DFT results

[DFT (PBEsol)] V2ZrO7 (Pa-3), Fe on the Zr site, 1 of 4 replaced (remark: doubtful): substitution energy = 7.88 eV